Calculated properties

Task: estimate the r²SCAN+rVV10 result for Ca₃Tl₃SeS₂Cl₃ (Cm).
Answer: mean distance from Se to its 6 nearest neighbours 2.977 Å and mean distance from S to its 6 nearest neighbours 2.883 Å

Q: What does r2SCAN meta-GGA give for Ba2CaSnSe4 (P2/m)?
A: The mean distance from Se to its 6 nearest neighbours is 3.167 Å.

Task: estimate the r²SCAN+D3(BJ) result for Hf₂TeSeS₈ (P1̄).
Answer: mean distance from Se to its 6 nearest neighbours 2.525 Å

Task: estimate the r2SCAN meta-GGA result for In3SeS (P2/m).
Answer: mean distance from Se to its 6 nearest neighbours 2.958 Å and mean distance from S to its 6 nearest neighbours 2.915 Å

Q: What does r2SCAN meta-GGA give for La₆P₂Se₃S (C2)?
A: The mean distance from Se to its 6 nearest neighbours is 3.071 Å and the mean distance from S to its 6 nearest neighbours is 3.007 Å.

Task: estimate the r2SCAN meta-GGA result for NaAcPb₂Se₃S (Immm).
Answer: mean distance from Se to its 6 nearest neighbours 3.080 Å

Task: estimate the r2SCAN meta-GGA result for Mg₂Cd₂Se₃S (Pmm2).
Answer: mean distance from Se to its 6 nearest neighbours 2.781 Å

Task: estimate the r2SCAN meta-GGA result for Sc₃SeS₂ (Cmcm).
Answer: mean distance from Se to its 6 nearest neighbours 2.722 Å

Task: estimate the DFT (PBEsol) result for Ba₉Te₂Se (C2/m).
Answer: mean distance from Se to its 6 nearest neighbours 3.239 Å and mean distance from Te to its 6 nearest neighbours 3.376 Å

Task: estimate the DFT (PBEsol) result for MgPbSn4Se6 (P2/m).
Answer: mean distance from Se to its 6 nearest neighbours 2.959 Å

Q: What does r2SCAN meta-GGA give for ordered In₃Se₁.₅S₀.₅ (Pm)?
A: The mean distance from Se to its 6 nearest neighbours is 2.972 Å and the mean distance from S to its 6 nearest neighbours is 2.905 Å.

Q: What does r2SCAN meta-GGA give for BaCaSeS (P1)?
A: The mean distance from Se to its 6 nearest neighbours is 3.123 Å.